Relaxed structures from a DFT study of these cases:
- an N vacancy with added Cl near the interface of Si3N4 on the polar faces of Al0.25Ga0.75N
- an N vacancy near the interface of Si3N4 on the polar faces of Al0.25Ga0.75N

They can include metastable forms and reference structures, such as a clean host or a free molecule. Learned potentials proposed many of the starting structures, and made any amorphous part.

A periodic cell (Al20ClGa55H21N145Si50, charge +2), relaxed in r2SCAN:
292
Lattice="11.4786 0 0 -0.4415 11.4701 0 -0.3003 -0.2072 23.7841" pbc="T T T"
H 7.277 10.326 0.02
N 10.192 1.198 0.475
N 0.038 6.633 0.541
N 9.17 4.408 0.682
N 6.987 1.984 0.775
N 3.829 2.716 0.835
N 0.744 3.522 0.842
N 6.086 5.029 0.765
N 2.124 8.9 0.836
N 10.56 9.683 0.817
N 4.3 11.083 0.778
N 1.634 0.419 0.942
N 3.099 5.808 0.941
N 8.303 7.373 0.918
N 5.243 8.045 0.905
N 7.467 10.426 1.006
Ga 8.735 2.5 1.241
Ga 10.137 7.862 1.33
Al 9.249 10.969 1.312
Ga 6.534 0.283 1.418
Ga 3.357 0.896 1.436
Al 0.403 1.679 1.352
Ga 5.686 3.19 1.395
Ga 10.948 4.874 1.4
Ga 7.832 5.576 1.442
Al 4.761 6.274 1.443
Ga 1.791 7.052 1.368
Al 0.838 10.19 1.406
Ga 2.577 4.101 1.452
Ga 6.985 8.634 1.538
Ga 3.901 9.332 1.489
N 8.79 2.522 3.247
N 9.23 10.944 3.231
N 0.358 1.761 3.266
N 10.966 4.853 3.312
N 10.104 7.849 3.292
N 0.862 10.082 3.32
N 6.529 0.214 3.366
N 3.494 0.961 3.381
N 5.665 3.328 3.353
N 2.578 4.062 3.4
N 7.827 5.555 3.367
N 4.827 6.335 3.366
N 1.737 7.118 3.369
N 6.951 8.618 3.449
N 3.9 9.327 3.415
Ga 1.686 0.454 3.902
Ga 10.099 1.251 3.929
Ga 6.999 2.021 3.921
Ga 9.203 4.293 3.94
Al 3.046 5.834 3.91
Ga 10.549 9.655 3.921
Ga 3.906 2.761 3.977
Ga 0.808 3.524 3.953
Al 6.089 5.063 3.964
Ga -0.03 6.617 3.982
Ga 8.335 7.349 3.969
Al 5.218 8.084 4.002
Al 2.142 8.863 3.982
Ga 7.455 10.442 3.953
Ga 4.346 11.15 4.022
N 3.008 5.852 5.842
N 1.701 0.476 5.88
N 10.103 1.244 5.886
N 6.995 1.97 5.898
N 3.904 2.762 5.924
N 0.783 3.553 5.913
N 9.258 4.31 5.896
N 6.114 5.053 5.855
N -0.024 6.57 5.946
N 8.343 7.37 5.918
N 5.196 8.139 5.887
N 2.174 8.863 5.887
N 10.542 9.662 5.884
N 7.424 10.467 5.911
N 4.375 11.141 5.98
Al 6.552 0.227 6.515
Ga 3.462 0.977 6.543
Ga 0.393 1.749 6.538
Ga 8.766 2.512 6.498
Ga 5.677 3.268 6.519
Ga 2.577 4.06 6.504
Al 10.99 4.807 6.501
Ga 7.879 5.562 6.479
Ga 4.782 6.329 6.5
Al 1.735 7.107 6.467
Ga 10.121 7.883 6.519
Ga 6.978 8.658 6.479
Al 3.901 9.379 6.507
Ga 0.849 10.162 6.513
Ga 9.21 10.936 6.51
N 6.547 0.233 8.428
N 11.005 4.795 8.405
N 7.838 5.561 8.429
N 1.75 7.11 8.366
N 6.946 8.644 8.437
N 3.932 9.346 8.406
N 3.437 1.019 8.515
N 0.429 1.712 8.521
N 8.766 2.524 8.451
N 5.645 3.296 8.488
N 2.623 4.018 8.476
N 4.842 6.328 8.47
N 10.118 7.923 8.501
N 0.875 10.216 8.495
N 9.208 10.947 8.468
Ga 9.217 4.325 9.015
Al 6.115 5.042 9.033
Ga 0.001 6.589 8.968
Ga 8.293 7.369 8.96
Al 5.224 8.104 9.009
Ga 4.321 11.154 9.042
Al 1.739 0.477 9.144
Ga 10.098 1.263 9.085
Ga 6.992 2.013 9.081
Al 3.913 2.77 9.082
Ga 0.857 3.525 9.113
Ga 3.041 5.821 9.064
Ga 2.167 8.874 9.083
Ga 10.583 9.759 9.093
Ga 7.431 10.426 9.057
N 6.145 5.02 10.941
N 0.022 6.647 10.926
N 8.338 7.397 10.908
N 5.215 8.102 10.909
N 10.084 1.319 11.04
N 3.921 2.78 10.992
N 9.224 4.338 10.955
N 2.981 5.849 11.021
N 7.438 10.419 11.035
N 4.276 11.07 10.993
N 1.711 0.477 11.088
N 7.059 1.995 11.068
N 0.833 3.508 11.126
N 2.188 8.824 11.069
N 10.578 9.797 11.127
Ga 10.13 7.93 11.212
Ga 11 4.876 11.546
Ga 7.88 5.623 11.532
Ga 4.794 6.286 11.539
Ga 6.973 8.618 11.541
Ga 6.476 0.183 11.584
Al 0.367 1.722 11.636
Al 8.804 2.6 11.572
Ga 5.687 3.243 11.62
Al 1.71 7.087 11.645
Al 3.935 9.296 11.579
Ga 3.504 0.991 11.686
Ga 9.131 11.057 11.703
Ga 2.619 4.064 11.752
Ga 0.963 10.148 11.822
H 0.242 1.502 13.217
H 3.819 1.163 13.291
N 6.082 -0.018 13.413
N 8.98 2.984 13.384
N 10.805 5.275 13.445
N 6.887 8.293 13.447
N 8.118 5.8 13.471
N 4.98 6.13 13.451
N 2.947 4.272 13.639
N 1.498 7.137 13.552
Cl 10.068 8.315 13.575
N 4.03 8.749 13.554
N 5.567 3.163 13.711
N 9.009 0.023 13.792
N 1.514 9.833 13.815
Si 9.223 4.604 13.92
H 4.276 9.687 13.922
H 6.537 3.39 13.957
Si 5.39 7.649 14.05
Si 8.118 7.345 14.104
H 0.184 4.157 14.151
Si 4.55 4.661 14.194
Si 0.078 6.573 14.242
H 0.462 2.542 14.294
Si 2.398 8.403 14.333
H 9.312 11.019 14.349
Si 5.542 1.329 14.408
Si 8.814 1.743 14.544
Si 6.943 11.207 14.488
N 0.51 3.416 14.862
N 7.23 1.409 15.109
Si 2.21 3.875 15.102
Si 0.861 10.625 15.116
N 1.467 0.833 15.392
N 9.208 4.355 15.591
N 10.638 10.633 15.554
N 3.345 2.71 15.702
N 8.417 7.808 15.74
N 4.626 0.445 15.761
N 10.077 1.835 15.769
N 5.656 7.667 15.754
N 6.584 10.187 15.789
N 4.675 4.823 15.928
N -0.368 6.75 15.895
N 2.783 8.049 16.01
Si 10.558 3.441 16.054
Si -0.155 0.78 16.183
Si 2.992 1.155 16.158
H 9.055 5.131 16.224
N 1.915 5.227 16.212
Si 6.993 8.605 16.326
N 1.275 10.036 16.749
Si 4.516 3.334 16.839
Si 9.795 7.552 16.776
Si 4.343 7.926 16.767
Si 5.251 10.87 16.787
H 6.407 2.068 16.928
Si 3.421 5.389 17.044
Si 0.497 5.696 17.064
Si -0.374 10.179 17.174
N 4.228 9.575 17.389
N 11.086 4.151 17.478
Si 2.492 9.174 17.47
N 5.669 2.356 17.577
H 6.815 6.024 17.682
N 2.567 1.343 17.796
N 10.288 8.887 17.792
N -0.172 0.293 17.884
N 9.401 6.39 17.943
N 4.025 6.69 17.949
N 6.832 0.119 18.036
N 3.452 3.997 18.034
N 7.064 8.761 18.02
H 2.035 0.601 18.225
N 0.602 6.716 18.457
H 8.684 2.119 18.614
Si 7.916 5.967 18.657
Si 2.654 2.722 18.802
Si 7.346 10.357 18.751
Si 10.045 3.85 18.944
Si 5.882 1.272 19.021
N 9.626 2.177 18.99
N 8.348 4.405 19.203
Si 10.561 6.485 19.249
N 2.083 8.839 19.19
Si 10.341 0.659 19.312
N 8.959 10.646 19.366
Si 10.089 9.275 19.511
Si 6.485 8.111 19.591
Si 4.263 6.26 19.685
N 4.957 -0.08 19.809
N 1.289 3.014 19.834
Si 1.601 7.256 19.816
N 10.925 4.95 19.936
N 3.82 2.285 19.957
N 5.414 4.887 20.003
N 2.558 5.844 20.138
N 7.489 6.846 20.098
N 4.875 7.907 20.124
N 6.393 2.463 20.233
N 9.885 7.748 20.17
N 6.62 9.742 20.182
Si 7.101 4.029 20.307
N 2.124 0.31 20.364
N -0.046 9.875 20.45
Si 1.702 10.056 20.446
Si 1.124 4.637 20.49
Si 4.885 3.36 20.616
Si 3.759 0.73 20.655
Si 4.763 9.727 20.668
Si 1.111 1.582 20.924
N 10.974 0.915 21.012
H -0.409 10.683 20.976
Si 8.683 7.356 21.334
N 0.693 7.357 21.413
H 0.153 8.222 21.374
N 3.12 9.869 21.534
Si 7.245 10.086 21.782
N 8.353 0.274 22.016
N 7.338 4.316 22.036
N 0.766 4.822 22.192
N 9.541 6.018 22.216
N 8.195 8.736 22.17
H 7.548 0.821 22.347
N 4.059 0.938 22.328
N 4.494 3.644 22.264
N 5.513 10.138 22.265
Si 9.791 1.247 22.392
N 1.657 2.289 22.401
N 10.098 3.028 22.376
H 5.462 6.135 22.383
Si -0.17 6.235 22.515
Si 8.949 4.396 22.694
Si 5.753 4.749 22.8
Si 4.037 10.826 22.818
Si 3.413 2.409 22.903
Si 0.358 3.342 22.905
H 1.902 8.674 23.599
H 10.21 9.453 23.577
H 7.944 7.325 23.692
H 4.973 7.899 23.668

A periodic cell (Al20ClGa55H21N145Si50), relaxed in r2SCAN:
292
Lattice="11.4786 0 0 -0.4415 11.4701 0 -0.3003 -0.2072 23.7841" pbc="T T T"
H 7.315 10.298 0.014
N 10.202 1.2 0.469
N 0.045 6.633 0.531
N 9.176 4.409 0.674
N 6.999 1.976 0.775
N 3.836 2.714 0.834
N 0.752 3.524 0.835
N 6.097 5.023 0.765
N 2.139 8.894 0.827
N 10.574 9.679 0.81
N 4.308 11.079 0.776
N 1.646 0.413 0.934
N 3.113 5.801 0.937
N 8.313 7.368 0.914
N 5.257 8.038 0.903
N 7.482 10.417 1.002
Ga 8.749 2.495 1.238
Al 0.415 1.675 1.343
Ga 10.15 7.856 1.325
Al 9.263 10.964 1.309
Ga 6.548 0.27 1.412
Ga 3.368 0.892 1.434
Ga 5.697 3.183 1.391
Ga 10.954 4.872 1.393
Ga 7.842 5.57 1.442
Al 4.775 6.266 1.445
Ga 1.801 7.045 1.359
Al 0.853 10.183 1.401
Ga 2.586 4.096 1.451
Ga 6.999 8.628 1.539
Ga 3.915 9.325 1.486
N 8.809 2.503 3.245
N 9.248 10.925 3.226
N 0.376 1.742 3.26
N 5.683 3.31 3.35
N 10.981 4.834 3.303
N 10.123 7.832 3.283
N 0.883 10.064 3.311
N 6.55 0.193 3.362
N 3.512 0.943 3.377
N 2.596 4.044 3.396
N 7.845 5.537 3.362
N 4.847 6.317 3.365
N 1.757 7.101 3.357
N 6.97 8.602 3.446
N 3.921 9.308 3.411
Ga 1.705 0.433 3.909
Ga 10.118 1.228 3.935
Ga 7.018 2 3.925
Ga 9.219 4.274 3.946
Al 3.065 5.816 3.911
Ga 10.57 9.637 3.922
Ga 3.925 2.741 3.979
Ga 0.824 3.504 3.952
Al 6.111 5.044 3.97
Ga -0.01 6.597 3.978
Ga 8.354 7.331 3.971
Al 5.241 8.066 4.009
Al 2.161 8.844 3.982
Ga 7.478 10.421 3.967
Ga 4.367 11.131 4.025
N 3.035 5.822 5.834
N 1.726 0.44 5.879
N 10.125 1.203 5.888
N 7.018 1.937 5.896
N 3.931 2.73 5.921
N 0.807 3.518 5.904
N 9.279 4.28 5.895
N 6.144 5.024 5.856
N 0.005 6.534 5.926
N 8.368 7.341 5.905
N 5.228 8.111 5.889
N 2.2 8.833 5.881
N 10.568 9.63 5.873
N 7.454 10.434 5.921
N 4.402 11.111 5.976
Al 6.579 0.193 6.528
Ga 0.415 1.712 6.545
Ga 8.792 2.476 6.507
Ga 5.704 3.241 6.53
Ga 2.602 4.029 6.505
Al 11.015 4.775 6.503
Ga 7.909 5.544 6.504
Ga 4.809 6.299 6.507
Al 1.76 7.074 6.47
Ga 10.149 7.847 6.518
Ga 7.014 8.619 6.509
Al 3.928 9.347 6.515
Ga 0.867 10.124 6.535
Ga 9.245 10.891 6.546
Ga 3.486 0.943 6.555
N 6.575 0.192 8.433
N 8.795 2.47 8.449
N 11.033 4.747 8.392
N 7.878 5.543 8.446
N 1.783 7.068 8.353
N 3.968 9.308 8.404
N 3.462 0.975 8.52
N 0.454 1.662 8.514
N 5.676 3.264 8.492
N 2.654 3.974 8.462
N 4.875 6.288 8.464
N 10.165 7.866 8.451
N 6.996 8.593 8.46
N 0.895 10.162 8.5
N 9.256 10.874 8.504
Ga 9.245 4.279 9.015
Al 6.156 5.014 9.049
Ga 0.022 6.557 8.995
Ga 8.392 7.352 9.049
Al 5.261 8.062 9.019
Ga 10.127 1.205 9.105
Ga 7.02 1.972 9.097
Al 3.94 2.731 9.092
Ga 0.886 3.477 9.104
Ga 3.069 5.78 9.065
Ga 2.197 8.827 9.093
Ga 7.461 10.382 9.084
Ga 4.35 11.11 9.065
Al 1.757 0.42 9.156
Ga 10.62 9.629 9.179
N 9.244 4.276 10.94
N 0.107 6.537 10.895
N 5.237 8.058 10.902
N 3.947 2.736 10.992
N 6.195 4.988 10.952
N 3.041 5.784 11.005
N 8.454 7.393 10.975
N 4.303 11.025 11.012
N 1.73 0.418 11.088
N 10.103 1.258 11.06
N 7.074 1.958 11.068
N 0.871 3.43 11.094
N 2.223 8.77 11.059
N 7.45 10.384 11.054
N 10.641 9.663 11.161
Ga 11.036 4.796 11.481
Ga 7.94 5.62 11.529
Ga 4.834 6.242 11.547
Ga 6.501 0.153 11.62
Al 0.394 1.666 11.646
Al 8.813 2.55 11.607
Ga 5.708 3.215 11.628
Al 1.769 7.015 11.646
Ga 7.005 8.565 11.558
Al 3.954 9.243 11.591
Ga 3.515 0.946 11.698
Ga 9.188 10.947 11.672
Ga 2.634 4.016 11.759
Ga 10.288 7.771 11.772
Ga 0.975 10.075 11.842
H 0.254 1.52 13.227
H 3.756 1.134 13.295
N 6.083 0.052 13.446
N 8.86 3.042 13.398
N 10.863 5.117 13.407
N 8.238 5.917 13.442
N 6.734 8.237 13.427
N 4.945 6.073 13.457
N 1.554 7.051 13.529
N 2.907 4.218 13.644
N 3.971 8.716 13.561
Cl 9.314 9.173 13.642
N 5.534 3.159 13.706
N 1.45 9.785 13.828
N 8.937 0.253 13.857
H 0.019 4.441 13.861
Si 9.207 4.632 13.921
Si -0.127 6.807 13.913
H 6.5 3.397 13.957
H 4.231 9.637 13.954
Si 8.096 7.475 14.062
Si 5.307 7.598 14.061
Si 4.497 4.624 14.207
H 0.415 2.627 14.331
Si 2.338 8.343 14.321
Si 5.512 1.37 14.444
H 9.274 11.274 14.361
Si 6.93 11.299 14.544
Si 8.731 1.864 14.63
N 0.524 3.366 15.039
Si 2.141 3.889 15.121
Si 0.829 10.63 15.113
N 7.144 1.49 15.213
N 1.487 0.829 15.375
N 9.193 4.391 15.587
N 10.613 10.728 15.555
N 3.347 2.738 15.716
N 4.595 0.456 15.773
N 10.024 1.902 15.822
N -0.431 6.84 15.751
N 5.589 7.682 15.762
N 8.331 7.768 15.753
N 6.557 10.207 15.79
N 4.668 4.837 15.941
Si 10.584 3.5 16.045
N 2.736 8.074 16.026
Si -0.148 0.871 16.155
Si 2.98 1.18 16.155
H 9.031 5.178 16.2
N 1.917 5.271 16.219
Si 6.94 8.607 16.313
Si 9.766 7.589 16.703
Si 4.293 7.95 16.776
N 1.219 10.055 16.756
Si 5.216 10.881 16.783
H 6.366 2.069 16.917
Si 4.502 3.354 16.852
Si 0.463 5.809 16.946
Si 3.4 5.402 17.047
Si -0.43 10.245 17.155
N 4.188 9.6 17.401
N 11.049 4.262 17.466
Si 2.445 9.202 17.453
N 5.651 2.371 17.592
H 6.782 6.061 17.683
N 2.55 1.364 17.801
N 10.227 8.942 17.754
N -0.183 0.358 17.88
N 9.379 6.451 17.915
N 6.813 0.134 18.033
N 4.004 6.706 17.958
N 7.022 8.783 18.014
N 3.445 4.018 18.055
H 1.973 0.638 18.199
N 0.576 6.79 18.397
H 8.722 2.177 18.524
Si 7.906 6.014 18.632
Si 7.33 10.376 18.736
Si 2.633 2.745 18.801
Si 10.043 3.917 18.908
Si 5.886 1.291 19.013
N 9.618 2.239 19.002
N 8.332 4.453 19.188
Si 10.549 6.536 19.197
N 2.075 8.868 19.188
Si 10.324 0.71 19.291
N 8.94 10.69 19.356
Si 10.069 9.31 19.474
Si 6.465 8.135 19.58
Si 4.237 6.286 19.675
N 4.95 -0.047 19.817
N 1.256 3.039 19.826
Si 1.572 7.286 19.773
N 10.913 5.014 19.925
N 3.774 2.321 19.992
N 5.394 4.918 20.016
N 2.522 5.872 20.12
N 7.476 6.876 20.092
N 9.872 7.784 20.149
N 4.859 7.93 20.129
N 6.375 2.495 20.228
N 6.609 9.765 20.176
Si 7.088 4.064 20.287
N 2.113 0.329 20.373
N -0.064 9.903 20.427
Si 1.685 10.075 20.437
Si 1.099 4.671 20.466
Si 4.87 3.385 20.612
Si 3.745 0.755 20.656
Si 4.751 9.749 20.659
Si 1.1 1.607 20.913
H -0.427 10.716 20.944
N 10.961 0.942 21.005
Si 8.676 7.386 21.313
N 0.676 7.385 21.398
H 0.127 8.243 21.357
N 3.109 9.886 21.533
Si 7.236 10.105 21.771
N 8.346 0.294 22.02
N 7.337 4.333 22.027
N 0.757 4.841 22.18
N 9.531 6.044 22.212
N 8.188 8.758 22.168
N 4.054 0.948 22.334
N 4.496 3.657 22.272
N 5.507 10.152 22.262
H 7.545 0.836 22.367
Si 9.791 1.263 22.378
N 1.655 2.307 22.395
N 10.098 3.046 22.376
H 5.461 6.147 22.399
Si -0.178 6.254 22.492
Si 8.948 4.414 22.682
Si 5.758 4.756 22.797
Si 4.031 10.834 22.811
Si 3.412 2.42 22.898
Si 0.36 3.361 22.896
H 1.917 8.67 23.589
H 10.222 9.45 23.57
H 7.955 7.313 23.687
H 4.989 7.89 23.666

A periodic cell (Al20ClGa55H21N145Si50, charge +1, net moment 1 μB), relaxed in r2SCAN:
292
Lattice="11.4786 0 0 -0.4415 11.4701 0 -0.3003 -0.2072 23.7841" pbc="T T T"
H 7.269 10.321 0.018
N 10.192 1.2 0.472
N 0.037 6.631 0.543
N 9.17 4.408 0.681
N 6.986 1.983 0.775
N 3.827 2.716 0.835
N 0.744 3.522 0.841
N 6.086 5.028 0.766
N 2.124 8.899 0.831
N 10.56 9.681 0.812
N 4.3 11.082 0.778
N 1.634 0.418 0.941
N 3.099 5.806 0.941
N 8.301 7.371 0.917
N 5.242 8.043 0.901
N 7.465 10.425 1.002
Ga 8.736 2.499 1.236
Al 0.402 1.679 1.347
Ga 10.137 7.859 1.326
Al 9.248 10.968 1.304
Ga 6.533 0.281 1.415
Ga 3.357 0.896 1.431
Ga 5.685 3.19 1.391
Ga 10.947 4.874 1.398
Ga 7.831 5.574 1.44
Al 4.761 6.271 1.441
Ga 1.79 7.051 1.365
Al 0.838 10.188 1.401
Ga 2.575 4.099 1.45
Ga 6.984 8.633 1.534
Ga 3.9 9.33 1.485
N 8.789 2.519 3.244
N 9.229 10.941 3.223
N 0.358 1.759 3.262
N 5.664 3.325 3.35
N 10.965 4.849 3.31
N 10.104 7.846 3.288
N 0.863 10.078 3.315
N 6.528 0.211 3.362
N 3.494 0.958 3.376
N 2.577 4.059 3.399
N 7.826 5.551 3.365
N 4.826 6.332 3.364
N 1.737 7.114 3.364
N 6.949 8.616 3.444
N 3.9 9.323 3.411
Ga 1.687 0.451 3.898
Ga 10.098 1.248 3.924
Ga 6.998 2.018 3.919
Ga 9.203 4.289 3.94
Al 3.045 5.831 3.91
Ga 10.549 9.653 3.916
Ga 3.906 2.757 3.975
Ga 0.807 3.521 3.953
Al 6.088 5.06 3.963
Ga -0.03 6.613 3.979
Ga 8.333 7.346 3.965
Al 5.217 8.081 4.001
Al 2.142 8.858 3.979
Ga 7.455 10.439 3.95
Ga 4.346 11.147 4.02
N 3.006 5.847 5.84
N 1.703 0.472 5.872
N 10.102 1.238 5.878
N 6.992 1.964 5.894
N 3.905 2.756 5.92
N 0.781 3.548 5.911
N 9.258 4.306 5.894
N 6.112 5.047 5.851
N -0.023 6.563 5.937
N 8.341 7.366 5.909
N 5.195 8.133 5.883
N 2.175 8.854 5.882
N 10.542 9.659 5.874
N 7.422 10.462 5.904
N 4.374 11.134 5.975
Al 6.551 0.221 6.516
Ga 3.462 0.971 6.545
Ga 0.391 1.741 6.535
Ga 8.765 2.505 6.496
Ga 5.676 3.264 6.522
Ga 2.578 4.054 6.504
Al 10.99 4.804 6.504
Ga 7.878 5.559 6.479
Ga 4.781 6.323 6.503
Al 1.733 7.1 6.472
Ga 10.121 7.877 6.51
Ga 6.977 8.653 6.48
Al 3.901 9.372 6.508
Ga 0.852 10.156 6.508
Ga 9.208 10.93 6.508
N 6.544 0.224 8.425
N 8.763 2.512 8.444
N 11.005 4.793 8.408
N 7.836 5.559 8.424
N 1.743 7.1 8.37
N 6.944 8.638 8.432
N 3.932 9.337 8.403
N 3.438 1.012 8.514
N 0.427 1.702 8.512
N 5.644 3.292 8.488
N 2.625 4.01 8.468
N 4.839 6.319 8.469
N 10.12 7.916 8.473
N 0.885 10.209 8.476
N 9.207 10.937 8.461
Ga 9.211 4.314 9.007
Al 6.117 5.038 9.04
Ga -0.012 6.596 8.987
Ga 8.302 7.371 8.961
Al 5.223 8.095 9.014
Al 1.738 0.466 9.144
Ga 10.095 1.252 9.088
Ga 6.989 2.004 9.083
Al 3.913 2.764 9.089
Ga 0.861 3.514 9.105
Ga 3.037 5.812 9.073
Ga 2.167 8.865 9.088
Ga 10.592 9.744 9.079
Ga 7.431 10.417 9.064
Ga 4.319 11.143 9.052
N 9.214 4.321 10.939
N 6.154 5.015 10.947
N 8.34 7.405 10.892
N 5.206 8.088 10.907
N 10.077 1.313 11.041
N 3.918 2.774 10.994
N 2.979 5.833 11.023
N 0.001 6.647 10.953
N 7.431 10.412 11.039
N 4.272 11.056 10.999
N 1.709 0.468 11.081
N 7.049 1.986 11.06
N 0.836 3.494 11.103
N 2.189 8.806 11.067
N 10.609 9.802 11.062
Ga 10.123 7.949 11.301
Ga 10.992 4.85 11.497
Ga 7.896 5.633 11.528
Ga 6.471 0.177 11.597
Al 0.365 1.713 11.637
Al 8.789 2.588 11.58
Ga 5.682 3.236 11.628
Ga 4.792 6.271 11.552
Ga 6.962 8.608 11.554
Al 3.931 9.278 11.593
Ga 3.495 0.982 11.696
Al 1.711 7.07 11.672
Ga 9.135 11.038 11.701
Ga 2.612 4.052 11.776
Ga 0.966 10.132 11.82
H 0.234 1.526 13.216
H 3.758 1.141 13.29
N 6.077 0.013 13.426
N 8.903 2.994 13.387
N 10.885 5.106 13.438
N 8.256 5.879 13.432
N 6.829 8.261 13.442
N 4.977 6.091 13.459
Cl 9.679 8.814 13.453
N 1.542 7.068 13.563
N 4.015 8.722 13.561
N 5.552 3.151 13.71
N 2.923 4.243 13.661
N 8.978 0.097 13.81
H 0.028 4.376 13.836
N 1.491 9.791 13.813
Si 9.217 4.589 13.932
H 4.263 9.652 13.945
H 6.522 3.383 13.951
Si 8.162 7.429 14.073
Si 5.37 7.613 14.063
Si 4.523 4.634 14.213
Si -0.016 6.671 14.171
Si 2.383 8.359 14.333
H 9.291 11.098 14.349
Si 5.539 1.344 14.438
H 0.448 2.594 14.351
Si 6.932 11.233 14.508
Si 8.784 1.775 14.582
N 0.546 3.347 15.045
Si 2.166 3.868 15.138
Si 0.858 10.601 15.115
N 7.199 1.428 15.158
N 1.499 0.799 15.378
N 10.634 10.661 15.546
N 9.216 4.356 15.596
N 3.37 2.715 15.711
N 8.415 7.805 15.741
N 4.625 0.439 15.771
N 10.052 1.848 15.785
N 5.645 7.662 15.765
N 6.579 10.184 15.79
N 4.692 4.822 15.944
N -0.368 6.742 15.895
N 2.781 8.051 16.023
Si 10.601 3.452 16.055
Si -0.135 0.816 16.151
Si 2.998 1.159 16.155
H 9.056 5.136 16.22
N 1.937 5.233 16.256
Si 6.991 8.596 16.322
Si 4.529 3.331 16.849
Si 9.804 7.551 16.76
Si 4.338 7.928 16.779
N 1.252 10.018 16.754
Si 5.245 10.863 16.791
H 6.406 2.051 16.929
Si 3.435 5.382 17.061
Si 0.501 5.71 17.059
Si -0.398 10.201 17.162
N 4.221 9.576 17.403
N 11.059 4.186 17.499
Si 2.479 9.172 17.468
N 5.682 2.351 17.589
H 6.803 6.036 17.695
N 2.563 1.347 17.797
N 10.275 8.902 17.784
N -0.172 0.317 17.872
N 6.835 0.114 18.039
N 9.39 6.414 17.951
N 4.037 6.69 17.964
N 7.058 8.762 18.021
N 3.479 3.993 18.057
H 1.996 0.618 18.203
H 8.717 2.129 18.532
N 0.597 6.731 18.468
Si 7.913 5.981 18.66
Si 7.352 10.356 18.748
Si 2.654 2.725 18.803
Si 10.042 3.869 18.94
Si 5.898 1.271 19.022
N 9.615 2.192 19.004
N 8.34 4.419 19.207
Si 10.555 6.496 19.246
N 2.088 8.844 19.198
Si 10.34 0.675 19.296
N 8.963 10.657 19.364
Si 10.093 9.283 19.499
Si 6.484 8.117 19.591
Si 4.261 6.268 19.691
N 4.962 -0.071 19.817
N 1.283 3.022 19.832
Si 1.596 7.263 19.818
N 3.801 2.294 19.98
N 5.413 4.896 20.02
N 10.914 4.965 19.953
N 2.554 5.853 20.145
N 7.487 6.856 20.108
N 4.876 7.916 20.136
N 6.387 2.47 20.24
N 9.887 7.76 20.176
N 6.623 9.748 20.183
Si 7.097 4.035 20.306
N 2.125 0.314 20.37
N -0.046 9.883 20.447
Si 1.701 10.06 20.444
Si 1.116 4.647 20.485
Si 4.881 3.364 20.617
Si 3.758 0.735 20.658
Si 4.764 9.733 20.667
Si 1.111 1.59 20.919
N 10.973 0.926 21.007
H -0.409 10.694 20.965
Si 8.683 7.369 21.334
N 0.694 7.369 21.428
H 0.15 8.231 21.384
N 3.121 9.874 21.538
Si 7.247 10.092 21.781
N 8.353 0.281 22.016
N 7.338 4.319 22.039
N 0.766 4.828 22.195
N 9.537 6.028 22.224
N 8.195 8.744 22.18
H 7.548 0.83 22.34
N 4.059 0.941 22.334
N 4.495 3.648 22.27
N 5.516 10.144 22.268
Si 9.793 1.254 22.38
N 1.655 2.293 22.401
N 10.098 3.034 22.379
H 5.461 6.141 22.391
Si -0.172 6.241 22.512
Si 8.949 4.403 22.692
Si 5.754 4.751 22.798
Si 4.037 10.828 22.816
Si 3.412 2.413 22.9
Si 0.359 3.348 22.903
H 1.901 8.671 23.594
H 10.207 9.449 23.572
H 7.944 7.323 23.69
H 4.972 7.896 23.664
